Hg1 Li9 [P4/mmm, No. 123] / r²SCAN / total magnetic moment per atom 0.00 Bohr magnetons per atom
La1 Te1 Th1 [I4/mmm, No. 139] / r2SCAN+rVV10 / total magnetic moment per atom 0.00 Bohr magnetons per atom
Na1 Nb1 Te2 [P6₃/mmc, No. 194] / r2SCAN+rVV10 with independent particles and G0W0's gap (remark: on G0W0's gap) / theoretical maximum solar cell efficiency for a film 500 nm thick 19.4 % / absorption coefficient at 1064 nm 0.00 per μm
ZrSe2 [P-3m1] / AMSET (r2SCAN's bands fitted to HSE06's, with spin-orbit coupling) / μn from AMSET at 300 K and 10¹⁹ electrons/cm³ 71 cm2/V·s / 1/τ_POP (electrons, pure crystal, 300 K) 78.5 per ps / Fröhlich scattering fraction for electrons in the impurity-free crystal at 300 K 96 %